NaBaNbO4 (I-4) was studied in PBE, where its cell volume per atom equals 18 Å3/atom.

Within r2SCAN+rVV10, Ag₃VSe₄ (P4̄3m) is found to have a volumetric mass density of 5.09 g/cm^3, a decomposition energy (negative if stable) of 66 meV atom⁻¹ and an atomization energy per atom of 3.49 eV per atom.

K₂LiNi₃O₈ (R3̄m) was studied in r2SCAN+U, where its cell volume per atom equals 12 Å3/atom.

Lu5YO9 (Cm) was studied in r2SCAN, where its E_form equals -3.8 eV per atom.